Compound; Symmetry; System; Functional; Remark; Result
W4AlGeC2; P-6m2, #187; -; PBEsol; -; minimum optical phonon frequency ω_min at the Γ point (imaginary modes negative) 52.20 cm⁻¹
Ge2BiSbSe6; Cm, #8; -; PET-MAD-S 1.6 (machine-learned potential); -; minimum optical phonon frequency ω_min at the Γ point (imaginary modes negative) 34.01 cm⁻¹
Sc8AsP3Te4; R-3m, #166; -; LDA; -; N(E) within ~0.4 eV of EF 0.450 states/eV per atom
Ti2Nb4Ni9; P-1, #2; -; PBEsol; -; "shear sound speed (polycrystalline) 2.560 km/s; θD from elastic constants 366.4 K"
ReZrSe4; Cmmm; -; PBEsol; -; net magnetic moment μ 0.15 μB/atom
potassium hexafluorostannate(IV); Fm-3m, #225; -; PBEsol; -; enthalpy of formation -2.71 eV atom⁻¹
GeSi5; P-3m1; -2% uniaxial strain along [0001]; PBEsol; doubtful: the gap is so narrow that the bands may be inverted; hole conductivity effective mass (directional harmonic mean) 0.204 m₀
Hf4SnS9Se; P3m1, #156; under 6 GPa; TASK; -; CBM effective mass 0.52 m₀
MgHfZnCd; Cm; -; PBEsol; -; enthalpy of formation -0.10 eV atom⁻¹
MnAlBSnO6; R3; -; PBEsol; -; maximum local spin moment 4.285 μB
Ti3MnFe2; P4/mmm; -; LDA (VWN); doubtful; net magnetic moment μ 0.00 μB/atom
La4Ir3Zn; Pmm2; +4.5% uniaxial strain along [100], other dimensions held; r2SCAN; -; "average nearest-neighbor distance 2.863 angstrom; shortest La nearest-neighbour distance 2.814 angstrom; maximum distance from La to its first-shell neighbors 3.459 angstrom"